Computed values

Task: estimate the optB88-vdW//rev-vdW-DF2 result for the elementary step cyclo[CH$_2$CH$_2$CH$_2$CH$_2$CH$_2$CH]* → cyclo[CH$_2$CH$_2$CH$_2$CH$_2$CHCH]* + H* on the Rh(211) surface (remark: not checked against measurements).
Answer: reaction energy relative to isolated adsorbed species, without coadsorbate interactions -0.52 eV

Q: What does optB88-vdW//rev-vdW-DF2 give for scission of surface-bound Ir(CH$_2$CCH$_2$)(CO)$_3$ into surface-bound Ir(CO)$_3$ and CH$_2$CCH$_2$ on Ir(211) (remark: this method puts whole depositions too far uphill)?
A: The reaction energy relative to isolated adsorbed species, without coadsorbate interactions is -1.14 eV.

Q: What does optB88-vdW//rev-vdW-DF2 give for the dissociation step *Al(CH$_3$)$_2$ClF → *Al(CH$_3$)ClF + *CH$_3$ on the (110) facet of IrAl terminated by both Al and Ir (remark: this method puts whole depositions too far uphill)?
A: The reaction energy relative to isolated adsorbed species, without coadsorbate interactions is -0.79 eV.

Task: estimate the rev-vdW-DF2//r2SCAN+rVV10 result for the reaction [C5H9O2]* + Mo(CO)6 → [C5H9O2]Mo(CO)5* + CO at a full inhibitor layer of pivalic acid (bound by tBuCOOH + OH* → C5H9O2* + H2O; 2.8 per nm²), less one molecule per cell, on amorphous SiO$_2$ with 4.1 OH per 100 Å² of surface (1.45 nm² cell) (remark: not checked against measurements; one patch of a glass that a learned potential made; the slab has a lower form).
Answer: ΔE, separated reactants → adsorbed products 0.46 eV

Task: estimate the RPBE//rev-vdW-DF2 result for the elementary step CH$_4$* + * → CH$_3$* + H* on Ru(10-15) (remark: not checked against measurements).
Answer: reaction energy relative to isolated adsorbed species, without coadsorbate interactions -0.36 eV

Task: estimate the optB88-vdW//rev-vdW-DF2 result for scission of surface-bound CH$_3$C into surface-bound CH$_3$ and a carbon adatom on Mo(111) (remark: not checked against measurements).
Answer: reaction energy relative to isolated adsorbed species, without coadsorbate interactions 0.06 eV

Q: What does optB88-vdW//rev-vdW-DF2 give for fluorine transfer from adsorbed SiCl$_3$F to the Si-terminated (10-11) surface of hexagonal MoSi$_2$ to form adsorbed SiCl$_3$ (remark: not checked against measurements)?
A: The reaction energy relative to isolated adsorbed species, without coadsorbate interactions is -0.24 eV.

Q: What does rev-vdW-DF2 give for the reaction H2* → 2 H* on Ni/Si-terminated NiSi(111) precovered with 10.4 Si per nm² (1.16 nm² cell) (remark: not checked against measurements)?
A: The reaction energy relative to isolated adsorbed species, without coadsorbate interactions is -1.28 eV.

Q: What does rev-vdW-DF2//r2SCAN+rVV10 give for the reaction MeSH → SMe* + H* (by S-H scission, opening one of the surface's Si-N bonds; MeSH = methanethiol) on a-Si$_3$N$_4$ slab terminated by NH$_2$ (4.3 nm⁻²) and NH (4.3 nm⁻²) (1.16 nm² cell) (remark: not checked against measurements; its edge-sharing tetrahedra may be unusually reactive; one patch of a glass that a learned potential made; the slab has a lower form)?
A: The ΔE, separated reactants → adsorbed products is -0.47 eV.

Task: estimate the r2SCAN+rVV10//rev-vdW-DF2 result for the reaction SiI3N(CH3)2* → N(CH3)2* + SiI3* on Si-terminated TaSi2(10-12) (remark: not checked against measurements).
Answer: reaction energy relative to isolated adsorbed species, without coadsorbate interactions -1.33 eV

Task: estimate the rev-vdW-DF2 result for the TaI5 + AlCl2 → TaI4 + AlCl2I reaction with all species adsorbed on Al-terminated Al3Ta(110) (remark: this method puts whole depositions too far uphill).
Answer: reaction energy relative to isolated adsorbed species, without coadsorbate interactions -1.70 eV

Q: What does RPBE//rev-vdW-DF2 give for Cl atom transfer from adsorbed Al(CH$_3$)$_2$Cl$_2$ to the Al-terminated RuAl(100) surface, leaving Al(CH$_3$)$_2$Cl* (remark: this method puts whole depositions too far uphill)?
A: The reaction energy relative to isolated adsorbed species, without coadsorbate interactions is -0.40 eV.

Task: estimate the rev-vdW-DF2//r2SCAN+rVV10 result for the reaction Mo(CO)5* + H2 → Mo(CO)4(H2)* + CO on amorphous TiO2 with 4.1 OH per nm², carrying the product of Mo(CO)6 → Mo(CO)5* + CO (1.46 nm² cell) (remark: not checked against measurements; one patch of a glass that a learned potential made).
Answer: ΔE, separated reactants → adsorbed products 0.80 eV, ΔE, separated reactants → separated products 0.94 eV and desorption energy of the gaseous by-product 0.14 eV

Task: estimate the rev-vdW-DF2//r2SCAN+rVV10 result for the reaction MoO2Cl2 → MoO2Cl* + Cl* on bare Co(0001) (0.84 nm² cell) (remark: not checked against measurements).
Answer: ΔE$_r$ for forming the adsorbed products from the non-interacting reactants, with the surface annealed -2.68 eV

Task: estimate the RPBE//r2SCAN+rVV10 result for the etch step HBr(g) → Br (on 1 Al) + H (on 1 O) (HBr splitting its H-Br bond, starting over Al and O) on pristine α-Al$_2$O$_3$(0001) (1.37 nm² cell) (remark: not checked against measurements).
Answer: reaction energy from the separated reactants to the product -1.62 eV and energy of reaction ΔE$_r$ for the same dissociation to the most energetically favorable product found (referenced to separated reactants, bonding not necessarily as written) -1.79 eV

Q: What does rev-vdW-DF2//r2SCAN+rVV10 give for the reaction SiHCl* → Si* + HCl(g) (elimination from an adsorbed fragment; the group's Cl leaves with one of its own H atoms) bridging the two atoms of one dimer (Ge and Ge) on otherwise clean Si(001)-2×1, with its top layer of Ge (2.36 nm² cell) (remark: not checked against measurements)?
A: The overall reaction energy, products separated is 1.99 eV, the surface reaction energy excluding product desorption is 1.66 eV and the desorption energy of the gaseous product is 0.33 eV.